{"compound": "hydroxylated monoclinic ZrO2(-111), with 4.5 bridging OH per nm²", "system": "reaction [C5H7O2]* + Hf(NMe2)4 → NMe2* + [C5H7O2]Hf(NMe2)3* (Hf(NMe2)4 = tetrakis(dimethylamido)hafnium) at a full inhibitor layer of acetylacetone (enol) (bound by Hacac + OH* → C5H7O2* + H2O; 3.0 per nm²), 1.33 nm² cell, gas at 10 Pa", "method": "transition-state theory on optB88-vdW//r2SCAN+rVV10", "remark": "not checked against measurements; from a constrained structure, not a true saddle; with estimated vibrations", "log10 of the rate constant of the reaction from the adsorbed state in s⁻¹ (250 °C)": -32.7}